First-principles data

rMS-RPBEl run on FeSnPb (Ima2), spins alternating (100) planes (remark: doubtful: it includes the strain energy of another functional's geometry) finished: energy relative to the ferromagnetically initialized state = 263.7 meV per Fe atom